DFT results

compound & symmetry & theory & result \\
\hline
BaCaGaGeN & P2₁/m & r2SCAN meta-GGA & onset of interband transitions 0.65 eV; αs (opaque sample) 62 %; light transmittance τv of a 10 nm layer 36 %; spectral extent of optical hyperbolicity 0.00 eV; avg. Im ε_inter for λ from 800 to 2500 nm 5.7 \\
ZrFe₄P₁₂ & Im3̄ & r2SCAN meta-GGA & onset of interband transitions 0.70 eV; αs (opaque sample) 52 %; light transmittance τv of a 10 nm layer 25 %; avg. Im ε_inter for λ from 800 to 2500 nm 15 \\
AgBiSnSe₄ & Imma & r2SCAN+rVV10 & onset of interband transitions 0.63 eV; αs (opaque sample) 65 %; light transmittance τv of a 10 nm layer 49 %; spectral extent of optical hyperbolicity 0.00 eV; avg. Im ε_inter for λ from 800 to 2500 nm 3.8 \\
Rb₃Ag₂SnCl₉ & P3̄m1 & r2SCAN+rVV10 & onset of interband transitions 0.86 eV; αs (opaque sample) 88 %; light transmittance τv of a 10 nm layer 84 %; spectral extent of optical hyperbolicity 0.00 eV; avg. Im ε_inter for λ from 800 to 2500 nm 1.2 \\